With r2SCAN+U, we obtain for RbFeCl₃ in C2/c, #15 an average QTAIM charge of Rb of 0.89 e, an average QTAIM charge of Fe of 1.35 e and an average QTAIM charge of Cl of -0.75 e.

Calculations on CaAu₃In₃ in Pmmn, #59 with DFT-r2SCAN yield a 3d-projected local density of states at the Fermi level per eV per calcium atom of 0.27, a 5d-projected local density of states at the Fermi level per eV per gold atom of 0.068, a 5s-projected local density of states at the Fermi level per eV per indium atom of 0.088 and a 5p-projected local density of states at the Fermi level per eV per indium atom of 0.37.

Calculations on LaCu₄Au in F-43m, #216 with DFT-r2SCAN yield a La-site Vzz of 0.00 ×10²¹ V/m², a Cu-site Vzz of -4.25 ×10²¹ V/m², an EFG asymmetry parameter η at the Cu site of 0.00, a magnitude of CQ(Cu) of 22.6 MHz, a Cu NQR frequency ν_NQR (highest line) of 11.3 MHz and an Au-site Vzz of 0.00 ×10²¹ V/m².

Calculations on PdPt3Cu6 in P21/m with DFT-r2SCAN yield an atomic volume of 13.1 A^3/atom.

Calculations on La₂Ti₂O₇ in P2₁, #4 with DFT-r2SCAN yield a number of electrons in occupied 2p states per O atom of 4.8 and a band center ε_2p − E_VBM of occupied O states of -1.88 eV.

With DFT-r2SCAN, we obtain for ZrCu₅ in P6/mmm, #191 a DOS at EF of 0.93 per eV per atom.

Calculations on KGaSb₄ in Pnma, #62 with r2SCAN+rVV10 yield an electron effective mass for density of states calculations of 0.32 m0, a Nc at 300 K of 4.4e+18 cm^-3, an E_CB2 − E_CB1 of 0.00 eV, a hole effective mass mh* of 0.35 m0, a hole density-of-states effective mass of 0.51 m0 and an effective valence band density of states (300 K) of 9e+18 cm^-3.

Calculations on Zr3Ti3NiSb2 in P-62m with DFT-r2SCAN yield a Zr-site Vzz of 5.13 ×10²¹ V/m², an EFG asymmetry parameter η at the Zr site of 0.86, a magnitude of CQ(Zr) of 21.8 MHz, a Zr NQR frequency ν_NQR (highest line) of 5.91 MHz, a Ti-site Vzz of -1.15 ×10²¹ V/m² and an EFG asymmetry parameter η at the Ti site of 0.61.